First-principles data

Zn₄SeTe₃ (No. 160)
functional: PET-OMAD-S (machine-learned potential)
K_0: 51 GPa

Zn₂HgMgTe₂Se₂ (No. 5)
functional: DFT (PBEsol)
remark: doubtful
static dielectric constant: 12

L12 Ir₃Ti, -1% (111) biaxial strain
functional: MS2
density of states within about 0.2 eV of the Fermi energy: 0.630 states/eV per atom
mean Fermi velocity ⟨v_F⟩: 4.965 10⁵ m/s
strain energy per atom: 7.870 meV/atom
mean in-plane stress σ_∥ (positive = tensile): -7.891 GPa

MgCuAgSiSe4 (I-4)
functional: DFT (PBEsol)
remark: doubtful
mean electronic dielectric constant ε_∞: 8.349
direction-averaged n(0): 2.889

InGaS2Se (Cmc21), -2.25% uniaxial strain along [010], other dimensions held
functional: GW (G0W0@r²SCAN)
theoretical E_g (direct): 2.640 eV

GaAgAu₅ (No. 123)
functional: PET-OMAD-S (machine-learned potential)
elastic constant C44: 38.65 GPa
Hill-averaged Poisson ratio: 0.424
longitudinal sound speed in the polycrystalline material: 3.198 km/s
transverse acoustic velocity v_T in polycrystalline form: 1.162 km/s
Debye temperature from elastic constants: 151.5 K

La2AsSe (P4/mmm)
functional: DFT (PBEsol)
K_0: 76 GPa

PdLi₂Sb (No. 216)
functional: r²SCAN-L
density of states within about 0.2 eV of the Fermi energy: 0.330 states/eV per atom
mean Fermi velocity ⟨v_F⟩: 7.667 10⁵ m/s

Al₂BaC₂ (No. 164)
functional: DFT (r2SCAN)
E_f: -0.1 eV atom⁻¹

HfZrO4 (Pc)
functional: hybrid DFT (HSE06)
theoretical E_g (direct): 5.858 eV

Zr₂Lu₂S₇ (No. 227)
functional: hybrid DFT (HSE06)
theoretical VBM–CBM gap: 1.3 eV

GaAl₃Au₄Mg₄ (No. 215)
functional: r²SCAN+rVV10
density of states within about 0.4 eV of the Fermi energy: 0.371 states/eV per atom

Zn₃MgSi₄O₁₂ (No. 5)
functional: DFT (r2SCAN)
E_f: -2.6 eV atom⁻¹

BaLaTe2 (R-3m), +1% biaxial strain in the (0001) plane
functional: DFT (r2SCAN)
volume per atom: 39 Å3/atom

AgPtCd₂ (No. 123)
functional: DFT (PBEsol)
elastic constant C33: 146.9 GPa
elastic constant C44: 52.67 GPa
direction-averaged Drude plasma frequency: 6.949 eV
free-carrier plasma energy in the ab plane: 6.456 eV
c-axis unscreened plasma energy: 7.842 eV
direction-averaged ρλ: 11.92 10⁻¹⁶ Ω m²

PtRhIr₂ (No. 119)
functional: SevenNet-0 (machine-learned potential)
K_0: 275 GPa

YAgSeS (P3m1), 3 + 3 superlattice
functional: PET-OMAD-S (machine-learned potential)
E_f: -1.3 eV atom⁻¹

ZrSc₄Ag (No. 123)
functional: DFT (PBEsol)
density of states within about 0.2 eV of the Fermi energy: 1.470 states/eV per atom
Hill shear modulus: 32.18 GPa
modulus of elasticity (Hill average): 83.38 GPa
elastic constant C11: 111.6 GPa
elastic constant C12: 28.75 GPa
elastic constant C13: 58.90 GPa

Zn₃FeZr₂ (No. 166)
functional: PBEsol+DMFT
maximum dynamically screened moment of a d shell in the paramagnetic state: 0.831 μ_B
max. d-shell μ_inst: 1.982 μ_B
quasiparticle mass enhancement: 1.355

NiAgP (No. 187)
functional: DFT (r2SCAN)
lowest optical phonon frequency at Γ (imaginary shown as negative): 100.2 cm⁻¹

TaTlK₂Se₄ (No. 121)
functional: rev-vdW-DF2
volume per atom: 32 Å3/atom

GaCuPdIr (No. 216), +1% (001) biaxial strain
functional: DFT (r2SCAN)
density of states within about 0.2 eV of the Fermi energy: 0.333 states/eV per atom
mean Fermi velocity ⟨v_F⟩: 5.953 10⁵ m/s
strain energy per atom: 1.562 meV/atom
mean in-plane stress σ_∥ (positive = tensile): 1.959 GPa

Ca3AuIn2 (P4/mmm)
functional: DFT (PBEsol)
density of states within about 0.4 eV of the Fermi energy: 0.512 states/eV per atom
highest Γ-point phonon frequency of the simulation cell: 197.9 cm⁻¹

α-B (R-3m), at 5 GPa
functional: DFT (PBEsol)
K_0: 237 GPa
measured: B (phase not stated) at ambient pressure: bulk modulus = 178 GPa

Cu₆PtIrRh₄ (No. 8)
functional: optB88-vdW
density of states within about 0.4 eV of the Fermi energy: 1.105 states/eV per atom

MnLaAs (No. 129)
functional: r²SCAN+D3(BJ)
remark: doubtful
lowest optical phonon frequency at Γ (imaginary shown as negative): 83.08 cm⁻¹

GaInPAs (No. 160), -4.5% (0001) biaxial strain
functional: DFT (r2SCAN)
theoretical E_g (direct): 0.423 eV

RbAgHfF6 (P312)
functional: DFT (PBEsol)
theoretical VBM–CBM gap: 3.3 eV

NaK₂As (No. 216)
functional: RPA@r²SCAN
E_f: -0.5 eV atom⁻¹

trizinc divanadate (No. 2), 10 GPa
functional: DFT (r2SCAN)
lattice parameter a: 5.200 Å
b-axis length: 4.836 Å
unit-cell edge length c: 6.430 Å
volumetric mass density: 5.175 g/cm³
average nearest-neighbor distance ⟨d_NN⟩: 1.765 Å
minimum first-shell coordination distance d_min of V: 1.689 Å
measured: Zn3V2O8 (Cmce) at ambient pressure: density = 5000 kg/m³

AuPt₅Y₄Ca₂ (No. 139)
functional: PET-MAD-S 1.6 (machine-learned potential)
Hill shear modulus: 34.03 GPa
modulus of elasticity (Hill average): 88.37 GPa
highest Γ-point phonon frequency of the simulation cell: 205.3 cm⁻¹
CaY₂Au₃–CaY₂Pt₃ mixing energy (P4/mmm endmembers as reference): 4.967 meV/atom
Hill-averaged Poisson ratio: 0.298
longitudinal sound speed in the polycrystalline material: 3.393 km/s

NiFBr (No. 11)
functional: DFT (r2SCAN)
magnetic moment: 0.7 μ_B/atom